First-principles data

Within HSE06, an O interstitial near the SiO2/GaN(1-100) interface (0.7 Å into the amorphous SiO2 from interface 1, bonded to 2 Ga + 1 Si at charge +2, bonded to 1 Ga + 1 Si at charge -2) (remark: one site in one model; the defect moves or rebonds away from this site; this method missed its lab check) is found to have an isotropic N-14 hyperfine coupling of the atom with the most spin (charge state +1) of 38.1 MHz.
MoOCl4* → MoOCl3* + Cl* on Mo(110) precovered with 10.7 O/nm² (1.12 nm² cell) was studied in rev-vdW-DF2 (remark: this method puts whole depositions too far uphill; the layer rearranges into a higher form than its reference, and a lower one may exist; a pose with a barely broken bond is lower; an adsorbed state may be short-lived; it may split as it lands; a ligand has nearly left the adsorbed molecule; the layer has a lower arrangement that the search missed), where its reaction energy (each species adsorbed separately) equals -1.54 eV.
gaseous Sn(O2CH)2 (name: bis(formato)tin) was studied in G0W0@ωB97X-D3(BJ)//ωB97X-D3(BJ) (remark: not checked against measurements), where its binding energy of occupied level 2 (counted from the highest, with levels of like energy grouped) equals 11.7 eV, its binding energy of occupied level 3 (counted from the highest, with levels of like energy grouped) equals 11.9 eV, its binding energy of occupied level 4 (counted from the highest, with levels of like energy grouped) equals 12.3 eV, its binding energy of occupied level 5 (counted from the highest, with levels of like energy grouped) equals 15.2 eV, its binding energy of occupied level 6 (counted from the highest, with levels of like energy grouped) equals 15.4 eV and its binding energy of occupied level 7 (counted from the highest, with levels of like energy grouped) equals 15.9 eV.
The reaction Hf* + 4 F* + 4 CH3OH(g) → Hf(OCH3)4(g) + 4 HF(g) at the added Hf atom (originally bonded to 6 F) on HfF4(100) slab with one more HfF4 unit (1.52 nm² cell) was studied in RPBE//r2SCAN+rVV10 (remark: r2SCAN+rVV10 missed its lab check on which materials etch), where its overall reaction energy per atom removed equals 1.98 eV.